When ordered In<sub>0.25</sub>Ga<sub>0.25</sub>Al<sub>0.5</sub>P (space group P-4m2) is calculated with LDA (remark: doubtful: it includes the strain energy of another functional's geometry), the formation energy is -0.4 eV/atom. When ordered K<sub>0.5</sub>Na<sub>0.5</sub>CaIBr<sub>2</sub> (space group Amm2) is calculated with PBEsol, the lowest optical phonon at the zone centre (negative if imaginary) is 32.46 cm⁻¹, the mean electronic relative permittivity is 3.405 and the long-wavelength refractive index (mean over directions) is 1.845. We ran HSE06 on NiZrO<sub>3</sub> (space group R-3) and found that its net magnetic moment is 0.4 μB/atom. We ran HSE12s on Si<sub>6</sub>Sn<sub>2</sub>CGe<sub>3</sub> (space group Fmm2) and found that its volume is 22 Å³/atom. We ran PET-MAD-S 1.6 (machine-learned potential) on HfRh<sub>2</sub>Ga (space group I4/mmm) and found that its highest zone-centre vibration of the computed cell is 199.0 cm⁻¹. We ran HSE06 on Ag<sub>3</sub>Pd (space group I4/mmm) (on the lattice of Ag3Cu) (remark: without LO-TO splitting) and found that its highest zone-center phonon frequency is 186 cm-1. When Zr<sub>3</sub>Sc<sub>3</sub>Ru<sub>2</sub>Pd<sub>4</sub> (space group I4/mmm) is calculated with HSE06 (remark: without LO-TO splitting), the highest zone-center phonon frequency is 272 cm-1. We ran HSE06 on In<sub>2</sub>Ga<sub>2</sub>TiN<sub>5</sub> (space group R3m) (remark: doubtful: it includes the strain energy of another functional's geometry) and found that its formation energy is -0.4 eV/atom. We ran HSE06 on YNiB2 (space group Amm2) and found that its bulk modulus is 135 GPa. When TiMo<sub>2</sub> (space group Fd-3m) is calculated with optB88-vdW, the theoretical band gap is 0.0 eV. We ran r²SCAN on Ca₃AuN (calcium gold nitride) (space group No. 221) (+2.4% uniaxial strain along [001], other dimensions held) and found that its mean distance to the nearest neighbour is 2.614 Å, its shortest distance from Ca to its first shell of neighbours is 2.403 Å and its longest distance from Ca to its first shell of neighbours is 2.461 Å. We ran B1WC on KLiRbIrH<sub>6</sub> (space group F-43m) and found that its theoretical band gap is 4.8 eV. We ran r²SCAN on NiCr (space group Pmma) and found that its volume is 11 Å³/atom. We ran PBEsol on RuIr<sub>3</sub>Ga<sub>4</sub> (space group Im-3m) and found that its density of states within about 0.4 eV of the Fermi level is 0.204 states/eV per atom, its shear modulus (Hill average) is 96.84 GPa, its Young's modulus (Hill average) is 256.7 GPa, its highest zone-centre vibration of the computed cell is 250.2 cm⁻¹, its energy of mixing from IrGa and RuGa in the Pm-3m structure is -58.12 meV/atom and its Poisson's ratio (Hill average) is 0.325. We ran HISS on NiCu<sub>2</sub>Al (space group P4/mmm) and found that its theoretical band gap is 0.0 eV. We ran revTPSS on Hf<sub>2</sub>SnPbO<sub>8</sub> (space group C2) (remark: doubtful: it includes the strain energy of another functional's geometry) and found that its formation energy is -2.3 eV/atom. When SrAgSi<sub>3</sub> (space group I4mm) is calculated with PET-OMAD-S (machine-learned potential), the bulk modulus is 78 GPa. When Sr<sub>2</sub>MnSnO<sub>6</sub> (space group I4/m) is calculated with HSE06, the lowest optical phonon at the zone centre (negative if imaginary) is 16.16 cm⁻¹. We ran LDA on MgYCu<sub>4</sub> (space group F-43m) and found that its formation energy is -0.2 eV/atom. We ran PBEsol on WPt<sub>3</sub> (space group Pmmm) and found that its volume is 15 Å³/atom. We ran LDA on Ta<sub>2</sub>MoZn (space group P4/mmm) and found that its formation energy is -0.1 eV/atom. We ran HSE06 on InGaAsSb (space group Pmm2) and found that its theoretical smallest direct gap is 0.299 eV. When cubic Lu<sub>2</sub>Ge<sub>2</sub>O<sub>7</sub> is calculated with HSE06, the theoretical band gap is 5.3 eV. We ran PBEsol on NiSi<sub>2</sub> (space group Fm-3m) and found that its phonon-limited resistivity at 300 K is 11 μΩ cm. As measured, it has a resistivity of 50 μΩ cm. When LiAg (space group R-3m) is calculated with LDA, the resistivity times mean free path, ρλ (in the basal plane) is 8.154 10⁻¹⁶ Ω m² and the resistivity times mean free path, ρλ (along c) is 11.54 10⁻¹⁶ Ω m². We ran PBEsol on Sc2GaN3 (space group Cmcm) (remark: without LO-TO splitting) and found that its highest zone-center phonon frequency is 616 cm-1. When ZrTa2NbSi2 (space group Cm) is calculated with PBEsol, the transverse speed of sound in a polycrystal is 3.471 km/s and the elastic Debye temperature is 450.2 K. We ran HISS on SrSnO3 (space group Cmcm) (remark: without LO-TO splitting) and found that its highest zone-center phonon frequency is 727 cm-1. When LiLa<sub>2</sub>AuO<sub>2</sub>Se<sub>2</sub> (space group P-4m2) (+0.8% biaxial strain in the (001) plane) is calculated with MACE-MPA-0 (machine-learned potential), the volume is 20 Å³/atom. When TiSn<sub>2</sub>S<sub>4</sub>Se<sub>2</sub> (space group P-3m1) is calculated with vdW-DF3-opt1 (remark: doubtful: the gap is so narrow that the bands may be inverted), the mean electron effective mass is 0.75 m_e. When AlBP<sub>2</sub> (space group P3m1) is calculated with r²SCAN, the density is 2.593 g/cm³, the mean distance to the nearest neighbour is 2.108 Å, the lattice constant a is 3.511 Å, the lattice constant c is 11.96 Å and the mean distance from the Al site to its 4 nearest neighbours is 2.284 Å. We ran r²SCAN on PtAg<sub>3</sub> (space group Pm-3m) (-1% uniaxial strain along [001]) (remark: without LO-TO splitting) and found that its highest zone-center phonon frequency is 179 cm-1.